Simulation summary

When TiWNi2Si2 (P21/m) is calculated with LDA (remark: doubtful: it includes the strain energy of another functional's geometry), the formation energy is -0.7 eV/atom.
We ran LDA on PuGe (Pnma, no. 62) and found that its formation energy is -0.5 eV/atom.